First-principles data

| formula | space group | case | theory | remark | calculated VBM–CBM gap [eV] | experiment |
|---|---|---|---|---|---|---|
| monoclinic Sn2OF2 | #12 | +1.6% biaxial strain in the (100) plane, other dimensions held | HSE06 hybrid DFT | - | 3.42 | - |
| cubic HfPtSi | #216 | - | DFT (PBE) | - | 1.23 | - |
| hexagonal TiMo3S8 | #187 | -3% biaxial strain in the (0001) plane | DFT (PBEsol) | - | 0.00 | - |
| monoclinic zinc tin trioxide | #12 | at 1.5 GPa | PBE0@PBE | - | 3.13 | ZnSnO3 (phase not stated): band gap = 3.5 eV (1e+20 carriers per cm³) |
| tetragonal Cs2SnBrClI4 | #107 | +1.5% biaxial strain in the (001) plane | HSE03 | - | 1.24 | - |
| rhombohedral NiRuAl5 | #160 | - | DFT (PBEsol) | - | 0.00 | - |
| monoclinic ordered Si2.5Ge0.5N4 | #6 | - | HSE06@PBE | - | 5.60 | - |
| orthorhombic HfWO4 | #31 | +2.4% biaxial strain in the (001) plane, other dimensions held | DFT-LDA | - | 0.00 | - |
| trigonal Al3P2As | #156 | +1.12% shear strain between [11-20] and [1-100] | GW (G₀W₀@PBE) | - | 1.96 | - |
| hexagonal ordered GaSe0.5S0.5 | #186 | - | HSE06@PBE | - | 1.93 | - |
| tetragonal ordered Ge0.25Si0.75 | #115 | +3% biaxial strain in the (100) plane, other dimensions held | r2SCAN meta-GGA | - | 0.47 | - |
| monoclinic YInGa4N6 | #8 | +3.6% biaxial strain in the (010) plane | SCAN | - | 1.32 | - |
| baddeleyite-type hafnium dioxide | - | - | PBE0@PBE | - | 6.52 | band gap = 5.8 eV (monoclinic) |
| tetragonal ZnSn3O4 | #99 | - | HSE06 hybrid DFT | - | 0.99 | - |
| indium(II) sulfide | - | 2D sheet | HSE06@PBE | - | 2.79 | - |
| hexagonal ordered W0.25Mo0.75S2 | #187 | +0.75% uniaxial strain along [11-20] | GFN1-xTB (tight binding) | doubtful: it relaxed to a cell whose proportions differ from the given one's by over 8% | 0.62 | - |